First-principles data

LiCu₂AsS₄ [I4̄2m, No. 121]; r²SCAN; electron effective mass: 1.20 m_e